HSE06 gives In-Ga-O in the amorphous phase, cation composition In:Ga = 3:1 (remark: a learned potential made the glass; not checked against measurements) an average effective mass of electrons of 0.230 m_e.
r2SCAN predicts that In-Ga-Zn-O in the amorphous phase, cation composition In:Ga:Zn = 2:3:1 (remark: a learned potential made the glass; not checked against measurements) has an average effective mass of electrons of 0.246 m_e.
HSE06 gives In-Ga-Zn-O in the amorphous phase, cation composition In:Ga:Zn = 5:1:6 (remark: a learned potential made the glass; not checked against measurements) an average effective mass of electrons of 0.237 m_e.
TASK predicts that In-Al-O in the amorphous phase, cation composition In:Al = 2:1 (remark: a learned potential made the glass; not checked against measurements) has an average effective mass of electrons of 0.327 m_e.
r2SCAN gives Ga-Zn-O in the amorphous phase, cation composition Ga:Zn = 2:1 (remark: a learned potential made the glass; not checked against measurements) an average effective mass of electrons of 0.282 m_e.
HSE06 predicts that amorphous InGaZnO4 of low density (5.24 g/cm³) (remark: a learned potential made the glass; not checked against measurements) has an average effective mass of electrons of 0.299 m_e.
r2SCAN predicts that Ga-Zn-O in the amorphous phase, cation composition Ga:Zn = 1:1 (remark: a learned potential made the glass; not checked against measurements) has an average effective mass of electrons of 0.270 m_e.
TASK gives In-Si-O in the amorphous phase, cation composition In:Si = 5:1 (remark: a learned potential made the glass; not checked against measurements) an average effective mass of electrons of 0.298 m_e.
TASK gives In-Ga-O in the amorphous phase, cation composition In:Ga = 2:1 (remark: a learned potential made the glass; not checked against measurements) an average effective mass of electrons of 0.264 m_e.
HSE06 predicts that In-Ga-Zn-O in the amorphous phase, cation composition In:Ga:Zn = 10:1:1 (remark: a learned potential made the glass; not checked against measurements) has an average effective mass of electrons of 0.224 m_e.
HSE06 gives In-Sn-O in the amorphous phase, cation composition In:Sn = 9:1 (remark: a learned potential made the glass; not checked against measurements) an average effective mass of electrons of 0.207 m_e.
r2SCAN predicts that amorphous Sn-Zn oxide (Sn:Zn = 1:1) (remark: a learned potential made the glass; not checked against measurements) has an average effective mass of electrons of 0.225 m_e, a high-frequency dielectric constant of 4.25 and a density of 6.20 g/cm³.
r2SCAN predicts that In-Ga-Mg-O in the amorphous phase, cation composition In:Ga:Mg = 1:1:1 (remark: a learned potential made the glass; not checked against measurements) has an average effective mass of electrons of 0.287 m_e, a high-frequency dielectric constant of 3.67 and a density of 5.20 g/cm³.
HSE06 predicts that In-Ga-Zn-O in the amorphous phase, cation composition In:Ga:Zn = 1:3:2 (remark: a learned potential made the glass; not checked against measurements) has an average effective mass of electrons of 0.281 m_e.
r2SCAN predicts that amorphous In-Hf oxide (In:Hf = 5:1) (remark: a learned potential made the glass; not checked against measurements) has an average effective mass of electrons of 0.250 m_e, a high-frequency dielectric constant of 4.50 and a density of 7.47 g/cm³.
HSE06 predicts that In-Zn-O in the amorphous phase, cation composition In:Zn = 1:3 (remark: a learned potential made the glass; not checked against measurements) has an average effective mass of electrons of 0.234 m_e.
HSE06 predicts that In-Si-Zn-O in the amorphous phase, cation composition In:Si:Zn = 3:1:2 (remark: a learned potential made the glass; not checked against measurements) has an average effective mass of electrons of 0.284 m_e.
TASK predicts that In-Sb-O in the amorphous phase, cation composition In:Sb = 5:1 (remark: a learned potential made the glass; not checked against measurements) has an average effective mass of electrons of 0.249 m_e.
HSE06 gives In-Ga-Zn-O in the amorphous phase, cation composition In:Ga:Zn = 2:1:1 (remark: a learned potential made the glass; not checked against measurements) an average effective mass of electrons of 0.247 m_e.
HSE06 predicts that In-Ga-Zn-O in the amorphous phase, cation composition In:Ga:Zn = 4:1:1 (remark: a learned potential made the glass; not checked against measurements) has an average effective mass of electrons of 0.235 m_e.
HSE06 predicts that amorphous In-Ge oxide (In:Ge = 5:1) (remark: a learned potential made the glass; not checked against measurements) has an average effective mass of electrons of 0.232 m_e.
TASK predicts that amorphous Ga2O3 (remark: a learned potential made the glass; not checked against measurements) has an average effective mass of electrons of 0.334 m_e.
r2SCAN gives In-Ga-O in the amorphous phase, cation composition In:Ga = 1:1 (remark: a learned potential made the glass; not checked against measurements) an average effective mass of electrons of 0.237 m_e.
r2SCAN gives amorphous In-Y oxide (In:Y = 5:1) (remark: a learned potential made the glass; not checked against measurements) an average effective mass of electrons of 0.249 m_e, a high-frequency dielectric constant of 4.41 and a density of 6.63 g/cm³.